{"formula": "amorphous Ga-Zn mixed oxide with a molar Ga-to-Zn ratio of 1:5", "case": "Zn atom (with a share of the trapped electrons; neighbours O at 1.79, 1.83 and 2.50 Å; nearest metal Zn at 2.81 Å; 2.21 Å from the defect) at an O vacancy (charge 0; the missing O was bonded to 1 Ga and 2 Zn; nearest metals Ga at 1.5 Å, Zn at 1.5 Å, Zn at 2.2 Å, Zn at 3.2 Å and Zn at 3.6 Å)", "xc": "r2SCAN ΔSCF", "remark": "not checked against measurements; a learned potential made the glass", "Zn 2p core-level shift (CLS) from the mean Zn binding energy in the pristine film [eV]": 0.64}
{"formula": "amorphous In-Ga-Zn oxide (In:Ga:Zn = 3:2:1)", "case": "Zn atom (neighbours O at 1.94, 1.97, 2.02 and 2.08 Å; nearest metal In at 3.00 Å; 2.35 Å from the defect) at an O vacancy (charge +2; the missing O was bonded to 1 Ga and 3 Zn; nearest metals Zn at 2.4 Å, Zn at 2.5 Å, Zn at 2.6 Å, Ga at 2.7 Å and In at 3.1 Å)", "xc": "HSE06 ΔSCF on r2SCAN geometries", "remark": "not checked against measurements; a learned potential made the glass; without the cell's charged background, about 0.2 eV higher per unit of positive charge", "Zn 2p core-level shift (CLS) from the mean Zn binding energy in the pristine film [eV]": 0.28}
{"formula": "amorphous Ga-Zn oxide (Ga:Zn = 2:1)", "case": "Zn atom (with a share of the trapped electrons; neighbours O at 2.04, 2.05 and 2.07 Å; nearest metal Ga at 2.42 Å; 5.19 Å from the defect) at interstitial H (charge -1; as a hydroxyl; nearest metals Ga at 2.4 Å, Ga at 2.6 Å, Ga at 2.8 Å, Ga at 2.9 Å and Ga at 3.1 Å)", "xc": "HSE06 ΔSCF on r2SCAN geometries", "remark": "not checked against measurements; a learned potential made the glass; metals trap two of the electrons; without the cell's charged background, about 0.2 eV higher per unit of positive charge", "Zn 2p core-level shift (CLS) from the mean Zn binding energy in the pristine film [eV]": -0.32}
{"formula": "amorphous phase of In-Ga-Zn-O with 3:1:1 cation stoichiometry", "case": "metal atom (of those within 4 Å) whose 1s level changes most at an O vacancy (charge +2)", "xc": "r2SCAN ΔSCF", "remark": "not checked against measurements; a learned potential made the glass; without the cell's charged background, about 0.2 eV higher per unit of positive charge; some sites include a lasting rearrangement of the glass", "site-averaged Zn 2p CLS (8 Zn sites, site BE minus mean Zn BE in the defect-free film) [eV]": 0.62, "lowest Zn 2p chemical shift from the mean zinc binding energy in the defect-free film (8 sites where the atom is zinc) [eV]": 0.15, "highest zinc 2p binding-energy shift among the 8 sites occupied by zinc, with that element's mean in the defect-free film taken as zero [eV]": 0.99, "Zn 2p ⟨ΔEb⟩ over the 3 sites with bonds to 3 O (zero at the mean Zn binding energy of the film without defects) [eV]": 0.74, "Zn 2p ⟨ΔEb⟩ over the 5 sites with bonds to 4 O (zero at the mean Zn binding energy of the film without defects) [eV]": 0.54}
{"formula": "amorphous phase of In-Ga-Zn-O with 1:3:2 cation stoichiometry", "case": "Zn atom (neighbours O at 1.91, 2.01, 2.07 and 2.08 Å; nearest metal Ga at 3.08 Å; 2.51 Å from the defect) at interstitial H (charge +1; as a hydroxyl; nearest metals Zn at 2.5 Å, Zn at 2.5 Å, In at 2.6 Å, In at 2.7 Å and In at 2.8 Å)", "xc": "r2SCAN ΔSCF", "remark": "not checked against measurements; a learned potential made the glass; without the cell's charged background, about 0.2 eV higher per unit of positive charge", "Zn 2p core-level shift (CLS) from the mean Zn binding energy in the pristine film [eV]": 0.47}
{"formula": "amorphous phase of In-Ga-Zn-O with 1:3:6 cation stoichiometry", "case": "Zn atom (with a share of the trapped electrons; neighbours O at 1.92, 1.92 and 2.33 Å; nearest metal Zn at 2.45 Å; 4.58 Å from the defect) at interstitial H (charge -1; as a hydroxyl; nearest metals Zn at 2.4 Å, Ga at 2.4 Å, Zn at 2.5 Å, Zn at 2.6 Å and Ga at 2.6 Å)", "xc": "HSE06 ΔSCF on r2SCAN geometries", "remark": "not checked against measurements; a learned potential made the glass; metals trap two of the electrons, and in HSE06 such forms are almost never as stable as charge +1; includes a lasting rearrangement of the glass; without the cell's charged background, about 0.2 eV higher per unit of positive charge", "Zn 2p core-level shift (CLS) from the mean Zn binding energy in the pristine film [eV]": -0.13}
{"formula": "amorphous phase of In-Ga-Zn-O with 1:1:4 cation stoichiometry", "case": "Zn atom (neighbours O at 1.97, 2.00 and 2.00 Å; H at 1.67 Å; nearest metal Zn at 3.02 Å; 1.67 Å from the defect) at an O vacancy holding two H (charge 0; as two H on metals; the missing O was bonded to 2 In and 2 Zn; nearest metals In at 2.0 Å, Zn at 2.1 Å, Zn at 2.2 Å, In at 2.9 Å and Ga at 3.1 Å)", "xc": "r2SCAN ΔSCF", "remark": "not checked against measurements; a learned potential made the glass", "Zn 2p core-level shift (CLS) from the mean Zn binding energy in the pristine film [eV]": 0.30}
{"formula": "amorphous Ga-Zn mixed oxide with a molar Ga-to-Zn ratio of 1:1", "case": "Zn atom (neighbours O at 1.96, 1.99 and 2.10 Å; H at 1.57 Å; nearest metal Zn at 2.59 Å; 1.57 Å from the defect) at interstitial H (charge -1; as H on metal; nearest metals Zn at 1.6 Å, Zn at 2.0 Å, Zn at 3.2 Å, Ga at 3.2 Å and Zn at 3.5 Å)", "xc": "r2SCAN ΔSCF", "remark": "not checked against measurements; a learned potential made the glass; usually not the lowest form at this charge; without the cell's charged background, about 0.2 eV higher per unit of positive charge", "Zn 2p core-level shift (CLS) from the mean Zn binding energy in the pristine film [eV]": -0.09}
{"formula": "amorphous Ga-Zn mixed oxide with a molar Ga-to-Zn ratio of 1:2", "case": "Zn atom (with a share of the trapped electrons; neighbours O at 1.97, 2.05 and 2.22 Å; nearest metal Zn at 2.34 Å; 2.39 Å from the defect) at interstitial H (charge -1; as a hydroxyl; nearest metals Zn at 2.2 Å, Zn at 2.4 Å, Zn at 2.4 Å, Zn at 2.4 Å and Zn at 2.7 Å)", "xc": "r2SCAN ΔSCF", "remark": "not checked against measurements; a learned potential made the glass; metals trap two of the electrons, and in HSE06 such forms are almost never as stable as charge +1; includes a lasting rearrangement of the glass; without the cell's charged background, about 0.2 eV higher per unit of positive charge", "Zn 2p core-level shift (CLS) from the mean Zn binding energy in the pristine film [eV]": -0.40}
{"formula": "amorphous In-Zn oxide (In:Zn = 1:5)", "case": "Zn atom (neighbours O at 1.87, 1.89 and 1.89 Å; nearest metal Zn at 2.86 Å; 2.53 Å from the defect) at an O vacancy (charge +2; the missing O was bonded to 1 In and 3 Zn; nearest metals Zn at 2.4 Å, Zn at 2.5 Å, Zn at 2.7 Å, Zn at 3.1 Å and In at 3.1 Å)", "xc": "LAK ΔSCF on r2SCAN geometries", "remark": "not checked against measurements; a learned potential made the glass; includes a lasting rearrangement of the glass; without the cell's charged background, about 0.2 eV higher per unit of positive charge", "Zn 2p core-level shift (CLS) from the mean Zn binding energy in the pristine film [eV]": 0.87}
{"formula": "InGaZnO4 with an amorphous structure", "case": "Zn atom (neighbours O at 1.98, 2.04, 2.11 and 2.14 Å; H at 1.69 Å; nearest metal In at 2.89 Å; 1.69 Å from the defect) at an O vacancy holding one H (charge -1; as H on metal; the missing O was bonded to 3 In and 1 Zn; nearest metals In at 2.1 Å, In at 2.1 Å, In at 2.4 Å, Zn at 2.4 Å and Zn at 3.0 Å)", "xc": "LAK ΔSCF on r2SCAN geometries", "remark": "not checked against measurements; a learned potential made the glass; it may ionize in a larger cell; metals trap two of the electrons, and in HSE06 such forms are almost never as stable as charge +1; without the cell's charged background, about 0.2 eV higher per unit of positive charge", "Zn 2p core-level shift (CLS) from the mean Zn binding energy in the pristine film [eV]": -0.11}
{"formula": "amorphous In-Ga-Zn oxide (In:Ga:Zn = 2:1:3)", "case": "Zn atom (with a share of the trapped electrons; neighbours O at 1.96, 1.96 and 1.97 Å; H at 1.61 Å; nearest metal Zn at 2.83 Å; 1.61 Å from the defect) at an O vacancy holding one H (charge -1; as H on metal; the missing O was bonded to 2 In and 2 Zn; nearest metals Zn at 1.5 Å, In at 1.7 Å, Zn at 2.1 Å, In at 2.5 Å and In at 3.5 Å)", "xc": "LAK ΔSCF on r2SCAN geometries", "remark": "not checked against measurements; a learned potential made the glass; it may ionize in a larger cell; metals trap two of the electrons, and in HSE06 such forms are almost never as stable as charge +1; without the cell's charged background, about 0.2 eV higher per unit of positive charge", "Zn 2p core-level shift (CLS) from the mean Zn binding energy in the pristine film [eV]": -0.44}
{"formula": "amorphous In-Zn mixed oxide with a molar In-to-Zn ratio of 1:1", "case": "Zn atom (neighbours O at 1.96, 1.99, 1.99 and 2.08 Å; nearest metal Zn at 2.94 Å; 2.26 Å from the defect) at an O vacancy (charge +2; the missing O was bonded to 2 In and 2 Zn; nearest metals In at 2.2 Å, Zn at 2.3 Å, Zn at 2.5 Å, In at 2.7 Å and Zn at 2.9 Å)", "xc": "LAK ΔSCF on r2SCAN geometries", "remark": "not checked against measurements; a learned potential made the glass; includes a lasting rearrangement of the glass; without the cell's charged background, about 0.2 eV higher per unit of positive charge", "Zn 2p core-level shift (CLS) from the mean Zn binding energy in the pristine film [eV]": 0.39}
{"formula": "amorphous phase of In-Ga-Zn-O with 2:1:2 cation stoichiometry", "case": "nearest metal to an H on metal at an O vacancy holding one H (charge +1)", "xc": "LAK ΔSCF on r2SCAN geometries", "remark": "not checked against measurements; a learned potential made the glass; without the cell's charged background, about 0.2 eV higher per unit of positive charge; some sites include a lasting rearrangement of the glass", "site-averaged Zn 2p CLS (8 Zn sites, site BE minus mean Zn BE in the defect-free film) [eV]": 0.37, "lowest Zn 2p chemical shift from the mean zinc binding energy in the defect-free film (8 sites where the atom is zinc) [eV]": 0.02, "highest zinc 2p binding-energy shift among the 8 sites occupied by zinc, with that element's mean in the defect-free film taken as zero [eV]": 0.68}
{"formula": "amorphous In-Zn mixed oxide with a molar In-to-Zn ratio of 1:2", "case": "Zn atom (with a share of the trapped electrons; neighbours O at 1.96, 1.99 and 2.02 Å; nearest metal Zn at 2.49 Å; 4.01 Å from the defect) at interstitial H (charge -1; as a hydroxyl; nearest metals Zn at 2.5 Å, Zn at 2.6 Å, Zn at 2.6 Å, In at 2.7 Å and In at 2.7 Å)", "xc": "HSE06 ΔSCF on r2SCAN geometries", "remark": "not checked against measurements; a learned potential made the glass; it may ionize in a larger cell; metals trap two of the electrons, and in HSE06 such forms are almost never as stable as charge +1; includes a lasting rearrangement of the glass; without the cell's charged background, about 0.2 eV higher per unit of positive charge", "Zn 2p core-level shift (CLS) from the mean Zn binding energy in the pristine film [eV]": -0.41}
{"formula": "amorphous In-Ga-Zn oxide (In:Ga:Zn = 4:2:3)", "case": "nearest metal to an H on metal at interstitial H (charge -1)", "xc": "HSE06 ΔSCF on r2SCAN geometries", "remark": "not checked against measurements; a learned potential made the glass; without the cell's charged background, about 0.2 eV higher per unit of positive charge; some sites include a lasting rearrangement of the glass; most sites probably have a lower form", "site-averaged Zn 2p CLS (8 Zn sites, site BE minus mean Zn BE in the defect-free film) [eV]": -0.05}